bare amorphous Al2O3 substrate, Cl atom (bonded to Si, and to Al of the surface) of intact adsorbed SiMe3Cl, areal coverage of 0.90 per square nanometer / r2SCAN ΔSCF on r2SCAN+rVV10 geometries (remark: not checked against measurements; one small patch, and a learned potential made the glass; at best metastable, as a reacted form is lower) / Cl 2p3/2 XPS chemical shift from Cl bound to Si in gas-phase chlorotrimethylsilane (TMSCl): 1.05 eV / initial-state part of the Cl 2p3/2 shift (relative to Cl bonded to Si in gaseous SiMe3Cl): 2.06 eV / final-state (screening) part of the Cl 2p3/2 shift (relative to Cl bonded to Si in gaseous SiMe3Cl): -1.01 eV
monoclinic HfO2 in P21/c, monoclinic, defect pair of barium replacing hafnium and tungsten replacing hafnium, charge -2, spin 1, about C1 symmetry, nucleus: W with 7 O at 1.94 to 2.27 Å, part of the defect and with the most spin / DD-PBE0 on HSE06 geometries (remark: transition-metal guests' couplings missed their lab check; the orbital term is left out, and may be large; the isotropic part lacks core polarization) / ¹⁸³W anisotropic HFCC (A∥ − A_iso)/2: -9.04 MHz